Computed values

(101)-oriented alpha-cristobalite SiO<sub>2</sub> with 4.9 Q3 Si-OH surface sites per nm², band of the Si-O stretch of OH bonded to Si (mixed with the bend of OH bonded to Si; motion of the slab's own bonds; 2 modes per cell) at the reacting site before the step Mo(CO)6 → Mo(CO)5* + CO, cell area 1.6 nm² by rev-vdW-DF2 (remark: such values missed their lab check in r2SCAN+rVV10) => harmonic freq. (intensity-weighted avg.) 880 cm⁻¹
bare ruthenium(0001), reaction [C5H6O2]H* + Ru(dmpd)2 → [C5H6O2]Ru(dmpd)* + Hdmpd (Ru(dmpd)2 = bis(2,4-dimethylpentadienyl)ruthenium) at a full inhibitor layer of acetylacetone (enol) (bound by Hacac → C5H7O2* + ½ H2; 2.5 per nm²), less one molecule per cell,, 1.57 nm² slab cell, gas phase at 10 Pa by transition-state theory on rev-vdW-DF2//r2SCAN+rVV10 (remark: not checked against measurements; from a constrained structure, not a true saddle; with estimated vibrations) => log10 of the site-normalized net reaction rate in s⁻¹ at 150 °C, with competing channels neglected -9.9, log10 of the site-normalized net reaction rate in s⁻¹ at 250 °C, with competing channels neglected -8.5, log10 of the site-normalized net reaction rate in s⁻¹ at 350 °C, with competing channels neglected -7.6
splitting of an adsorbed B2 molecule into 2 B adatoms on Ir(211) by RPBE//rev-vdW-DF2 (remark: not checked against measurements) => reaction energy E<sub>rxn</sub>, non-interacting separate adsorbates -1.21 eV
C<sub>2</sub>H<sub>6</sub>(ads) → C<sub>2</sub>H<sub>5</sub>(ads) + H(ads) on HfN(100) with mixed Hf/N termination by r2SCAN+rVV10//rev-vdW-DF2 (remark: not checked against measurements; the program warned about an electronic state) => reaction energy E<sub>rxn</sub>, non-interacting separate adsorbates -0.48 eV
electron-impact dissociative attachment of CCl<sub>2</sub>I<sub>2</sub> gas forming CClI<sub>2</sub> and Cl⁻ by ωB97M-V//ωB97X-D3(BJ) (remark: not checked against measurements) => thermochemical onset at 0 K -0.71 eV
amorphous InGaZnO<sub>4</sub> with a low mass density of 5.24 g cm⁻³, Ga atom (bonded to 4 O; 3.68 Å from the defect) at an O vacancy holding one H (charge -1; as H on metal; the missing O was bonded to 2 In and 1 Zn; nearest metals In at 1.6 Å, In at 1.8 Å, Zn at 2.2 Å, Zn at 2.6 Å and In at 3.4 Å) by r2SCAN meta-GGA (remark: not checked against measurements; a learned potential made the glass; metals trap two of the electrons, and in HSE06 such forms are almost never as stable as charge +1; without the cell's charged background, about 0.2 eV higher per unit of positive charge; with the core hole its sign may differ) => initial-state Ga 1s binding energy relative to the average for gallium in the defect-free film -0.24 eV, initial-state Ga 1s core-level binding energy shift relative to the same atom in the defect-free structure 0.00 eV
conversion of Al(N(CH<sub>3</sub>)<sub>2</sub>)Cl<sub>2</sub>(ad) to Al(N(CH<sub>3</sub>)<sub>2</sub>)Cl(ad) + Cl(ad) on the mixed Al/Rh termination of RhAl(110) by RPBE//rev-vdW-DF2 => activation energy from the adsorbed reactant 0.14 eV, transition-state energy relative to the gas-phase reactant -0.86 eV
SiH(CH<sub>3</sub>)<sub>3</sub>* → SiH(CH<sub>3</sub>)<sub>2</sub>* + CH<sub>3</sub>* on Mo(110) by optB88-vdW//rev-vdW-DF2 (remark: not checked against measurements) => reaction energy E<sub>rxn</sub>, non-interacting separate adsorbates -1.51 eV